| Crystal | Symmetry | Theory | Heat of formation [eV/atom] |
|---|---|---|---|
| CdZn2TeIBr3 | Imm2 | DFT-r2SCAN | -0.83 |
| garnet-type Li3Lu3Te2O12 | - | DFT-HSE06 | -2.38 |
| Mn3CoNi2 | P-3m1 | DFT-r2SCAN | -0.29 |
| Cu2InSeS2 | Cc | DFT-r2SCAN | -0.50 |
| RbCuO | Cmcm | r2SCAN+U | -1.11 |
| ScHfN2 | P6_3/mmc | DFT-r2SCAN | -2.11 |
| Zr3Ru2CuIn3 | P-62m | DFT-r2SCAN | -0.47 |
| GaF | P4/nmm | r2SCAN+rVV10 | -1.65 |
| ZrTiN2 | R-3m | DFT-r2SCAN | -1.89 |
| Nd2SbO | P4/nmm | DFT-r2SCAN | -2.26 |
| LiAlSi7As2 | C2/m | DFT-r2SCAN | -0.20 |
| ZrNbCN | P4/mmm | DFT-r2SCAN | -1.28 |
| CeHf2O6 | P-31m | DFT-r2SCAN | -3.64 |
| BaSrMgMoO6 | F-43m | DFT-PBEsol | -2.72 |
| Ba5Rh2Pd2Ge4H5F | I-4m2 | DFT-r2SCAN | -0.96 |
| RbB2PO6 | I41/acd | DFT-r2SCAN | -2.51 |